Simulation summary

r2SCAN meta-GGA gives NiCu [C2/m] a Ni-site V_zz of -4.37 ×10²¹ V/m², a η of the EFG at Ni of 0.10, a size of the Ni NMR quadrupolar coupling C_Q of 17.1 MHz, a maximum nickel nuclear quadrupole resonance (NQR) frequency of 8.57 MHz, a Cu-site V_zz of -0.70 ×10²¹ V/m² and a η of the EFG at Cu of 0.04. r2SCAN meta-GGA predicts that Rb2AuF4 [P4/mmm] has an E above hull of 49 meV/atom, an energy of cohesion of 3.37 eV per atom, a theoretical density of 4.87 g/cm^3 and a SOC-corrected formation energy of -2.164 eV per atom.